With r2SCAN, quasi-harmonic to first order, we obtain for beta-As₂Mg₃ (P3̄m1, trigonal) an average linear CTE at 300 K (r2SCAN) of 17.8 ×10⁻⁶ K⁻¹, a r2SCAN Grüneisen parameter γ at 300 K of 1.68, a linear thermal expansion coefficient along the a axis at 300 K (r2SCAN) of 15.3 ×10⁻⁶ K⁻¹, a linear thermal expansion coefficient along the b axis at 300 K (r2SCAN) of 15.3 ×10⁻⁶ K⁻¹ and a thermal expansion coefficient along the c axis at 300 K calculated with r2SCAN of 22.7 ×10⁻⁶ K⁻¹.
With r2SCAN, quasi-harmonic to first order, we obtain for TbRhBi (P63mc) an average linear CTE at 300 K (r2SCAN) of 13.4 ×10⁻⁶ K⁻¹, an average linear thermal expansion coefficient from 300 to 1000 K calculated with r2SCAN of 13.8 ×10⁻⁶ K⁻¹, a r2SCAN Grüneisen parameter γ at 300 K of 2.00 and a (∂P/∂T)_V at 300 K (r2SCAN) of 3.58 MPa/K.
With r2SCAN+rVV10, quasi-harmonic to first order, we obtain for CuMgS₃Sc (R3m, rhombohedral) an average linear CTE at 300 K (r2SCAN) of 13.3 ×10⁻⁶ K⁻¹, an average linear thermal expansion coefficient from 300 to 1000 K calculated with r2SCAN of 14.3 ×10⁻⁶ K⁻¹ and a r2SCAN Grüneisen parameter γ at 300 K of 1.60.
With r2SCAN, quasi-harmonic to first order, we obtain for alpha-F₂Pb an average linear CTE at 300 K (r2SCAN) of 19.1 ×10⁻⁶ K⁻¹, a r2SCAN Grüneisen parameter γ at 300 K of 1.17 and a (∂P/∂T)_V at 300 K (r2SCAN) of 2.84 MPa/K. Measurements on F2Pb (fluorite, Fm-3m) find a Grüneisen parameter of 2.08 (thermal expansion data). Measurements on F2Pb (phase not stated) find a linear thermal expansion coefficient of 29 10⁻⁶/K (298 K).